{"compound": "Ni12YB6", "space_group": "R-3m, No. 166", "system": "Te at infinite dilution", "method": "DFT (r2SCAN)", "remark": "it replaces Y", "heat of solution at saturation [eV]": 3.40, "change of volume [Å³ per solute atom]": 3.6}
{"compound": "(10-11) YbRbO2 surface", "space_group": "R-3m, No. 166", "system": "terminated by half a layer of Rb, with O beneath", "method": "DFT (r2SCAN)", "outer atoms move out from slab middle (Rb) [Å]": 0.81}
{"compound": "InTm2Na3Se6", "space_group": "C2/m, No. 12", "system": "manganese substitutional on indium", "method": "hybrid DFT (HSE06)", "remark": "4f levels left out", "transition level above valence band (+1/0) [eV]": 0.34, "transition level below conduction band (+1/0) [eV]": 1.86, "transition level above valence band (0/-1) [eV]": 0.67, "transition level below conduction band (0/-1) [eV]": 1.54}
{"compound": "(001) thulium tantalate surface", "space_group": "P2/c, No. 13", "system": "terminated by half a layer of O, with O beneath", "method": "DFT (r2SCAN)", "outer atoms move out from slab middle (O) [Å]": -0.19}